First-principles data

According to CCSD(T)//ωB97X-D3(BJ), the electron-impact fragmentation of CHF₂CF₂CHF₂ gas into the anion CHF₂CF₂⁻ and the cation CHF₂⁺ (parent molecule: 1,1,2,2,3,3-hexafluoropropane) (remark: not checked against measurements) has a thermochemical threshold Eth(0 K) of 11.04 eV.
According to r2SCAN+rVV10 with HSE06 band edges + a hydrogenic model with r2SCAN's band mass, a Be substitutional on Ga (Be_Ga) in GaSb (gallium(III) antimonide) (remark: an unsure finite-size correction; spin-orbit coupling matters here, and is left out; this method missed its lab check) has a (0/-) CTL above the VBM of 0.02 eV and a (0/-) CTL below the CBM of 0.86 eV.
According to DFT (PBEsol), a Cu interstitial (Cuᵢ) in diamond (carbon) (charge -2, 1 unpaired electron) (remark: from a small supercell, whose images affect the defect strongly) has a d(Cu–C) to the closest C atom of 1.72 Å, a Cu–C stretching force constant for the nearest C atom of 25.5 eV/Å², an interatomic distance r(Cu–C) to the 2nd through 3rd closest C atoms of 1.77 Å, a radial force constant kr between Cu and each of the 2nd to 3rd closest neighbouring C atoms of 22.5 eV/Å², an interatomic distance r(Cu–C) to the 4th closest C atom of 1.79 Å and a Cu–C stretching force constant for the 4th nearest C atom of 18.4 eV/Å².
According to hybrid DFT (HSE06), the F–P complex (F_O–P_Si) in zircon-type hafnium orthosilicate (charge -1, spin 1/2, about C1 symmetry, nucleus: Hf with 8 O at 2.04 to 2.29 Å, 3.46 Å from the atom with the most spin) (remark: this charge is never the stable one; the isotropic part lacks core polarization) has a ¹⁷⁷Hf A-tensor eigenvalue of smallest magnitude of -4.38 MHz, a principal component of A(¹⁷⁷Hf) with the second-largest magnitude of -4.65 MHz and a ¹⁷⁷Hf HFC principal value Aii (greatest in magnitude) of -5.09 MHz.
At the rev-vdW-DF2 level, the reaction Hf(NH2)CpCl3* → HfCp(NH)Cl3* + H* on Hf/N-terminated HfN(100) (remark: this method puts whole depositions too far uphill) shows a reaction energy with each species adsorbed separately of -0.67 eV.
At the DD-PBE0 on HSE06 geometries level, the P–Be complex (P_N–Beᵢ) in GaN (gallium(III) nitride) (charge +1, spin 1/2, about Cs symmetry, nucleus: Ga with 4 N at 1.93 to 2.02 Å, 3.74 Å from the atom with the most spin, mean of 2 alike) (remark: this charge is never the stable one) shows an e²qQ/h for ⁶⁹Ga of 23.6 MHz and an atomic spin population (Voronoi partitioning) of 0.010 electrons.
According to r2SCAN with a full core hole, an O atom (neighbours Ga at 1.86 Å (which has 4 O), In at 2.23 Å (5 O), In at 2.26 Å (6 O), In at 2.59 Å (6 O); 2.4 Å from the defect) at an O vacancy (charge +2; the missing O was bonded to 3 In and 1 Ga; nearest metals In at 1.9 Å, In at 2.2 Å, Ga at 2.4 Å, In at 2.6 Å and In at 3.3 Å) in amorphous In-Ga oxide (In:Ga = 3:1) (1 eV broadening, energy scale calibrated to ZnO's measured peak) (remark: not checked against measurements; a learned potential made the glass) has an O K-edge XAS peak cross-section (1st of 3 peaks) of 1.33 Mb, an O K-edge XAS peak cross-section (peak 2 of 3) of 0.73 Mb and a photoabsorption cross-section σ at the 3rd of 3 O K-edge peaks of 0.36 Mb.
At the DFT (PBEsol) level, TiB2 in P6/mmm (AlB2-type structure, in tension along [2-1-10], other stresses relaxed) (remark: the same calculation in r2SCAN missed its lab check; in r2SCAN an instability sets in before the peak) shows an ideal tensile strength (first maximum of the true stress) of 78.0 GPa.